Relaxed structures from a DFT study of the reaction MoO2(acac)2* → MoO2(CH3C(O)CC(CH3)O)(acac)* + H* on Mo(110) precovered with 1.1 acac per nm²

They can include metastable forms and reference structures, such as a clean host or a free molecule. Learned potentials proposed many of the starting structures, and made any amorphous part.

A slab (C10H14Mo100O4), relaxed in rev-vdW-DF2 with the first 50 atoms held:
128
Lattice="13.6343 0 0 -4.5448 12.8545 0 0 0 25" pbc="T T F"
Mo 0 0 6
Mo 2.727 0 6
Mo 5.454 0 6
Mo 8.181 0 6
Mo 10.907 0 6
Mo -0.909 2.571 6
Mo 1.818 2.571 6
Mo 4.545 2.571 6
Mo 7.272 2.571 6
Mo 9.998 2.571 6
Mo -1.818 5.142 6
Mo 0.909 5.142 6
Mo 3.636 5.142 6
Mo 6.363 5.142 6
Mo 9.089 5.142 6
Mo -2.727 7.713 6
Mo 0 7.713 6
Mo 2.727 7.713 6
Mo 5.454 7.713 6
Mo 8.181 7.713 6
Mo -3.636 10.284 6
Mo -0.909 10.284 6
Mo 1.818 10.284 6
Mo 4.545 10.284 6
Mo 7.272 10.284 6
Mo 0.909 1.286 8.226
Mo 3.636 1.286 8.226
Mo 6.363 1.286 8.226
Mo 9.089 1.286 8.226
Mo 11.816 1.286 8.226
Mo 0 3.856 8.226
Mo 2.727 3.856 8.226
Mo 5.454 3.856 8.226
Mo 8.181 3.856 8.226
Mo 10.907 3.856 8.226
Mo -0.909 6.427 8.226
Mo 1.818 6.427 8.226
Mo 4.545 6.427 8.226
Mo 7.272 6.427 8.226
Mo 9.999 6.427 8.226
Mo -1.818 8.998 8.226
Mo 0.909 8.998 8.226
Mo 3.636 8.998 8.226
Mo 6.363 8.998 8.226
Mo 9.089 8.998 8.226
Mo -2.727 11.569 8.226
Mo 0 11.569 8.226
Mo 2.727 11.569 8.226
Mo 5.454 11.569 8.226
Mo 8.181 11.569 8.226
Mo 0.008 0 10.448
Mo 1.827 2.563 10.433
Mo 7.255 2.57 10.439
Mo 9.972 2.56 10.449
Mo -2.71 7.736 10.412
Mo 0.012 7.724 10.44
Mo 5.462 7.734 10.416
Mo 8.19 7.703 10.437
Mo -3.64 10.294 10.443
Mo -0.903 10.296 10.443
Mo 4.558 10.288 10.427
Mo 2.731 0.003 10.453
Mo 5.453 -0.001 10.458
Mo 10.912 0.001 10.453
Mo 4.537 2.578 10.467
Mo 12.721 2.575 10.458
Mo 0.892 5.128 10.47
Mo 3.61 5.145 10.5
Mo 6.363 5.135 10.458
Mo 9.102 5.123 10.492
Mo 11.8 5.136 10.499
Mo 2.724 7.697 10.508
Mo 1.836 10.271 10.484
Mo 7.276 10.29 10.451
Mo 3.625 12.847 10.46
Mo -1.811 9.024 12.549
Mo 11.801 1.226 12.573
Mo 0.92 1.295 12.577
Mo 3.637 1.304 12.593
Mo 6.371 1.296 12.594
Mo 9.076 1.26 12.558
Mo 0.009 3.763 12.606
Mo 5.525 3.823 12.604
Mo 7.232 6.467 12.586
Mo 0.83 8.993 12.628
Mo 6.375 9.022 12.566
Mo 9.085 9.017 12.578
Mo 5.436 11.545 12.575
Mo -2.725 11.578 12.588
Mo 0.016 11.584 12.593
Mo 2.708 11.574 12.604
Mo 8.183 11.57 12.6
Mo 10.909 3.714 12.716
Mo 2.76 3.878 12.667
Mo 8.19 3.898 12.683
Mo -0.974 6.428 12.665
Mo 1.722 6.406 12.692
Mo 4.671 6.449 12.67
Mo 9.96 6.553 12.662
Mo 3.675 8.987 12.708
O -1.271 4.155 14.222
O 1.611 7.908 14.238
O 9.6 4.333 14.258
O 2.679 5.358 14.26
C -1.21 5.486 14.699
C 9.787 5.669 14.681
C 3.876 5.967 14.695
C 2.854 8.414 14.699
C 11.145 6.171 14.791
C 3.914 7.415 14.806
H 4.803 4.116 15.34
H 7.743 5.922 15.319
H -2.435 7.105 15.36
H 4.779 7.765 15.377
H 0.727 5.2 15.61
H 1.984 10.189 15.562
C 4.61 5.136 15.718
C 8.764 6.109 15.698
C -0.24 5.664 15.841
C 2.696 9.396 15.836
H 8.858 7.181 15.914
H 5.571 5.594 15.985
H -0.066 6.733 16.031
H 3.66 9.867 16.073
H 3.996 5.043 16.634
H 8.889 5.538 16.637
H 2.322 8.883 16.742
H -0.649 5.203 16.759
